DFT results

amorphous HfO2 with 6.7 OH per 100 Å² of surface, reaction [C4H9O3P]H* + Hf(NMe2)4 → [C4H9O3P]Hf(NMe2)3* + HNMe2 (Hf(NMe2)4 = tetrakis(dimethylamido)hafnium) at a full inhibitor layer of butylphosphonic acid (bound by BuPO3H2 + OH* → PC4H10O3* + H2O; 3.3 per nm²), less one molecule per cell,, 1.19 nm² cell, gas at 10 Pa; transition-state theory on ωB97M-V//r²SCAN+rVV10 (remark: not checked against measurements; from a constrained structure, not a true saddle; one patch of a glass that a learned potential made; the top may be a constrained point on the way into the layer; the true top may be higher; with estimated vibrations); base-10 logarithm of the per-site net rate in s⁻¹ at 150 °C, assuming no competing reactions 0.9; base-10 logarithm of the per-site net rate in s⁻¹ at 250 °C, assuming no competing reactions -0.5; base-10 logarithm of the per-site net rate in s⁻¹ at 350 °C, assuming no competing reactions -1.5